## Y2C electride (R-3m), +3.6% shear strain between [0001] and [11-20]
DFT (r2SCAN) results
theoretical band gap: 0.0 eV
observed: unstrained Y2C (R-3m): band gap 0 eV (metallic, no gap)

## Ge3Si4C3 (R3m), +4.5% uniaxial deformation along [11-20], cell otherwise fixed
DFT (PBEsol) results
density of states within about 0.2 eV of the Fermi level: 0.171 states/eV per atom
energy relative to the unstrained cell: 15.04 meV/atom
uniaxial stress, positive in tension: 7.194 GPa

## Rh2Cu4Al (C2/m)
DFT (PBEsol) results
mean distance from the Rh site to its 12 nearest neighbours: 2.623 Å

## WMo2ReS8, two-dimensional crystal, uniaxial strain of -2% parallel to the shortest primitive vector
DFT (LDA) results
density of states within about 0.2 eV of the Fermi level: 0.557 states/eV per atom

## NiRu6Al (P4/mmm)
hybrid DFT (HSE06) results
theoretical band gap: 0.0 eV

## TiO2 (Ama2), lattice parameters set to GeO2 values
TASK results
hole mass (harmonic mean over directions): 2.555 m_e
observed: unstrained TiO2 (anatase, I41/amd): hole mass 0.8 m_e (298 K)

## Sr2YBiO2Te3 (Cm), +1.2% biaxial strain in the (001) plane
hybrid DFT (HSE06) results
longest distance from Y to its first shell of neighbours: 2.034 Å
strain normal to the (001) plane: -0.599 %

## IrPd2Ge4 (P-1), +1% uniaxial strain along [001]
PET-MAD-S 1.6 (machine-learned potential) results
volume: 17 Å³/atom

## V2Zr2S5Se3 (Pm)
rev-vdW-DF2 results
density of states within about 0.4 eV of the Fermi level: 0.541 states/eV per atom
spin polarisation near the Fermi level: 62.28 %
largest spin moment on one atom: 1.071 μB

## Cs2KHS2O8 (C2/m)
evGW0@r2SCAN results
theoretical band gap: 8.6 eV

## MgPbMn2Te4 (R3m)
MACE-MPA-0 (machine-learned potential) results
remark: not the ground state
formation energy: -0.3 eV/atom

## CsPdO6Br (P312)
SevenNet-l3i5 (machine-learned potential) results
lowest optical phonon at the zone centre (negative if imaginary): 41.68 cm⁻¹

## Mo2Co (I4/mcm), under uniaxial strain of -2.25% in the [110] direction
HSEsol results
theoretical band gap: 0.0 eV

## Ni4PtAl3 (P4/mmm)
PET-OMat-S (machine-learned potential) results
shear modulus (Hill average): 73.27 GPa
Young's modulus (Hill average): 193.1 GPa
elastic constant C11: 269.1 GPa
elastic constant C12: 107.0 GPa
elastic constant C13: 157.1 GPa
elastic constant C33: 210.7 GPa

## Mn4CrSi3 (I4/mcm)
SevenNet-0 (machine-learned potential) results
lowest optical phonon at the zone centre (negative if imaginary): 75.28 cm⁻¹

## RuInO4 (P2_1/c)
hybrid DFT (HSE06) results
magnetic moment: 0.5 μB/atom